compound	symmetry	functional	result
tetragonal Ba2Pt4InSn3	P-4m2	DFT-r2SCAN	In 5p orbital occupancy per atom 2.1; indium 5p band centre (filled states only, Fermi level at zero) -3.21 eV; Sn 5s orbital occupancy per atom 1.5; tin 5s band centre (filled states only, Fermi level at zero) -7.58 eV; Sn 5p orbital occupancy per atom 2.9; tin 5p band centre (filled states only, Fermi level at zero) -3.15 eV
tetragonal Ba2MnPd3As4	P-4m2	DFT-r2SCAN	unsigned quadrupole coupling constant (QCC) of Mn 15.5 MHz; position of the highest-frequency peak in the manganese NQR spectrum 4.65 MHz
tetragonal La4AsTe7	P-4m2	r2SCAN+rVV10	closest As–Te contact distance 3.15 Å; distance between nearest tellurium atoms 3.15 Å; closest La–Te contact distance 3.27 Å
CaBe2Ge2-type GdIr2Si2	-	DFT-r2SCAN	EFG V_zz (Gd) 7.50 ×10²¹ V/m²; electric field gradient asymmetry η at the gadolinium nucleus 0.00; unsigned quadrupole coupling constant (QCC) of Gd 230 MHz; position of the highest-frequency peak in the gadolinium NQR spectrum 115 MHz
triclinic C15H13Cl2NO2	P-1	r2SCAN+rVV10	hole mass m_h at 12 degrees from [110] 20 m0
BaSrTi2OSe2F2	I4mm	DFT-r2SCAN	mean atomic volume 18.6 Å^3/atom
tetragonal RhPd15Cu4	P4/mmm	DFT-r2SCAN	DOS(E_F) 1.06 per eV per atom
trigonal RbKSn2Bi2	P3m1	r2SCAN+SOC	magnitude of the valence-band spin splitting 120 meV; conduction-band spin splitting 6 meV; spin-splitting strength α in the conduction band 0.17 eV Å
tetragonal Hf2In3	P4/m	DFT-r2SCAN	average Hf Bader charge 0.91 e; average In Bader charge -0.61 e
orthorhombic CaFeRh	Imma	DFT-r2SCAN	mean atomic volume 17.5 Å^3/atom
VMn3Ir4	Pmmm	DFT-r2SCAN	shear elastic modulus 126 GPa; elastic modulus 320 GPa; Poisson's ratio σ 0.27; mass density 15 g/cm^3; K 233 GPa; A_U 0.68
orthorhombic LaMnInTe3	Cmcm	r2SCAN+rVV10	La 5d orbital occupancy per atom 1.9; La 4f orbital occupancy per atom 0.2; lanthanum 4f band centre (filled states only, valence band top at zero) -1.36 eV; Mn 3d orbital occupancy per atom 5.4; manganese 3d band centre (filled states only, valence band top at zero) -3.34 eV; In 5s orbital occupancy per atom 1.9
monoclinic RbPbCuCl4	P2_1/m	r2SCAN+rVV10	EFG V_zz (Rb) -2.47 ×10²¹ V/m²; electric field gradient asymmetry η at the rubidium nucleus 0.10; unsigned quadrupole coupling constant (QCC) of Rb 7.99 MHz; position of the highest-frequency peak in the rubidium NQR spectrum 4.00 MHz; EFG V_zz (Pb) 14.4 ×10²¹ V/m²; electric field gradient asymmetry η at the lead nucleus 0.46
orthorhombic Sc3IrPd2	Cmmm	DFT-r2SCAN	ε_2^inter(0.5 eV) 74; ε_2^inter(0.75 eV) 39; ε_2^inter(1 eV) 24; ε_2^inter(1.25 eV) 12; ε_2^inter(1.5 eV) 8.9; ε_2^inter(2 eV) 8.3
monoclinic Rh4SiAs3	Pm	DFT-r2SCAN	11 component of the elastic stiffness tensor in Voigt notation 297 GPa; 12 component of the elastic stiffness tensor in Voigt notation 150 GPa; 13 component of the elastic stiffness tensor in Voigt notation 124 GPa; 22 component of the elastic stiffness tensor in Voigt notation 244 GPa; 23 component of the elastic stiffness tensor in Voigt notation 139 GPa; 33 component of the elastic stiffness tensor in Voigt notation 262 GPa
tetragonal NiRu4Ga5	P4/mmm	DFT-r2SCAN	average Bader volume per Ni atom 12.3 Å^3; average Bader volume per Ru atom 16.1 Å^3; average Bader volume per Ga atom 11.0 Å^3